Computed values

Task: estimate the r²SCAN result for rhombohedral Sr3Rh2O6 (space group R-3c).
Answer: pressure derivative of the band gap 8.8 meV/GPa, calculated dE_g/d ln V -1.10 eV, calculated rate of change of the minimum vertical gap with the natural logarithm of volume -1.17 eV and bulk modulus (K) 126 GPa

Q: What does r2SCAN+U give for hexagonal ErMnO3 (space group P63cm) (remark: 4f levels left out; 4f moments left out)?
A: The pressure derivative of the band gap is 10.4 meV/GPa, the calculated dE_g/d ln V is -1.78 eV, the calculated rate of change of the minimum vertical gap with the natural logarithm of volume is -1.78 eV, the volume scaling exponent of the magnetic moment is 0.30 and the bulk modulus (K) is 172 GPa.

Q: What does r²SCAN give for hexagonal KAs4O6(N3) (space group P6/mmm)?
A: The pressure derivative of the band gap is 136 meV/GPa, the calculated dE_g/d ln V is -3.45 eV, the calculated rate of change of the minimum vertical gap with the natural logarithm of volume is -0.68 eV and the bulk modulus (K) is 25.5 GPa.

Task: estimate the r2SCAN+U result for TiP3O9 (space group Cc).
Answer: pressure derivative of the band gap 10.7 meV/GPa, calculated dE_g/d ln V -0.53 eV, calculated rate of change of the minimum vertical gap with the natural logarithm of volume -0.43 eV, volume scaling exponent of the magnetic moment 0.05 and bulk modulus (K) 49.9 GPa

Q: What does r²SCAN give for Y3MnGaS7 (space group P63)?
A: The pressure derivative of the band gap is -28.8 meV/GPa, the calculated dE_g/d ln V is 1.79 eV, the calculated rate of change of the minimum vertical gap with the natural logarithm of volume is 1.65 eV, the volume scaling exponent of the magnetic moment is 0.15 and the bulk modulus (K) is 62.1 GPa.

Experiment gives ZnS (cubic, F-43m) a bulk modulus of 78 GPa (polycrystal, 293 K, isotropic average from single-crystal data). Experiment gives ZnS (phase not stated) a pressure slope of the gap of 57 meV/GPa (direct gap).
Task: estimate the r²SCAN result for 6H-ZnS.
Answer: pressure derivative of the band gap 58.8 meV/GPa, calculated dE_g/d ln V -4.62 eV, calculated rate of change of the minimum vertical gap with the natural logarithm of volume -4.62 eV and bulk modulus (K) 78.5 GPa

Q: What does r²SCAN give for MgCN2 (space group R-3m)?
A: The pressure derivative of the band gap is -17.5 meV/GPa, the calculated dE_g/d ln V is 1.69 eV, the calculated rate of change of the minimum vertical gap with the natural logarithm of volume is -3.50 eV and the bulk modulus (K) is 96.4 GPa.

Task: estimate the r²SCAN result for orthorhombic MgZn2O3 (space group Immm).
Answer: pressure derivative of the band gap 29.9 meV/GPa, calculated dE_g/d ln V -5.49 eV, calculated rate of change of the minimum vertical gap with the natural logarithm of volume -6.39 eV and bulk modulus (K) 184 GPa

Q: What does r²SCAN give for orthorhombic La3CrS6 (space group Pnnm)?
A: The pressure derivative of the band gap is -46.8 meV/GPa, the calculated dE_g/d ln V is 3.62 eV, the calculated rate of change of the minimum vertical gap with the natural logarithm of volume is 3.82 eV, the volume scaling exponent of the magnetic moment is 0.33 and the bulk modulus (K) is 77.5 GPa.

Task: estimate the r2SCAN+U result for cubic Rb2NiF6 (space group Fm-3m).
Answer: pressure derivative of the band gap -9.5 meV/GPa, calculated dE_g/d ln V 0.21 eV, calculated rate of change of the minimum vertical gap with the natural logarithm of volume 0.18 eV and bulk modulus (K) 22.2 GPa

Task: estimate the r²SCAN result for RbSbTeO6 (space group P312).
Answer: pressure derivative of the band gap 61.7 meV/GPa, calculated dE_g/d ln V -2.60 eV, calculated rate of change of the minimum vertical gap with the natural logarithm of volume -2.54 eV and bulk modulus (K) 42.1 GPa

Task: estimate the r²SCAN result for orthorhombic LaLuO3 (space group Pnma).
Answer: pressure derivative of the band gap -4.4 meV/GPa, calculated dE_g/d ln V 0.68 eV, calculated rate of change of the minimum vertical gap with the natural logarithm of volume 0.68 eV and bulk modulus (K) 154 GPa